Calculated properties

| crystal | symmetry | case | method | remark | result |
|---|---|---|---|---|---|
| C4H10F4GeS2 | P21/c | at 6 GPa | rVV10 | doubtful: two programs disagree under rVV10 | conduction-band effective mass 3.54 mₑ |
| Pt6Cu2Zn | Fmmm | - | r²SCAN+rVV10 | - | calculated bandgap energy 0.00 eV |
| Yb2H3Br | P-3m1 | - | DFT (r2SCAN) | - | frequency of the lowest Γ-point optical mode (negative values denote imaginary frequencies) 80.14 cm⁻¹ |
| Ta3WC3 | R3m | - | TASK | - | DOS near EF (about ±0.2 eV) 0.429 states/eV per atom |